Computed values

Q: What does DFT-r2SCAN give for Pd5CuAl4 in P4/mmm?
A: The CIELAB lightness is 83, the a* is 0.00, the b* coordinate in CIELAB colour space is 26 and the CIE 1976 a,b chroma is 26.

Task: estimate the DFT-r2SCAN result for Sr3Au4Si2 in C2/m.
Answer: shear modulus of elasticity 28.3 GPa, E-modulus 73.8 GPa, Poisson's ratio σ 0.31, calculated density 8.17 g/cm^3, K 58.9 GPa and Ranganathan–Ostoja-Starzewski anisotropy index 0.46

Q: What does DFT-HSE06 give for CsKV2Cl8 in R-3?
A: The maximum absolute local magnetic moment on V (atomic-sphere integration) is 1.66 μB.

Q: What does DFT-HSE06 give for CaTaNbO6 in P-31c?
A: The calculated direct band gap is 5.41 eV, the calculated Eg^SOC is 5.39 eV and the calculated direct gap Eg,dir with spin-orbit coupling included is 5.41 eV.

Q: What does DFT-r2SCAN give for InAl4S7 in Pmn21?
A: The electron DOS effective mass is 12 m0, the effective conduction band density of states (300 K) is 1e+21 per cm³, the energy separation to the next conduction band of the same spin is 0.00 eV, the hole effective mass is 12 m0, the mdh* is 11 m0 and the effective density of states in the valence band at 300 K is 8.7e+20 per cm³.

Q: What does r2SCAN+rVV10 give for C12H8Br2S in Pc?
A: The hole effective mass along the a axis is 2.0 m0, the hole effective mass perpendicular to the ab plane is 25 m0 and the mh* along b is 25 m0.

Q: What does DFT-r2SCAN give for MgTa3B8 in P6/mmm?
A: The ΔHf is -0.60 eV/atom.

Task: estimate the DFT-HSE06 result for InMoS2 in P63/mmc.
Answer: calculated Eg^SOC 0.00 eV

Task: estimate the r2SCAN+rVV10 result for Sr2PtSb2 in C2/m.
Answer: ΔHf -1.05 eV/atom

Q: What does DFT-r2SCAN give for Co3GaSn5 in C2/m?
A: The magnetic moment is 0.13 μ_B/atom.

Q: What does r2SCAN+rVV10 give for Na4ScPu3Se8 in R-3m?
A: The separation of the two highest valence bands in the VBM spin channel is 0.00 eV and the depth of the opposite-spin valence-band top below the VBM is 1.26 eV.

Task: estimate the DFT-r2SCAN result for FeNi2Al3 in P4/mmm.
Answer: ΔHf -0.52 eV/atom